Compound  Symmetry  Theory  Result
Ga₂InAlSb₃As  #8  HSE06  mass density 5.200 g/cm^3; mean nearest-neighbour distance 2.576 angstrom; a-axis length 8.677 angstrom; b 8.664 angstrom; lattice parameter c 7.493 angstrom; conventional unit cell angle β 125.1 degrees
Ba₄As₉P₃  #1  r2SCAN  conduction-band effective mass 0.66 m_0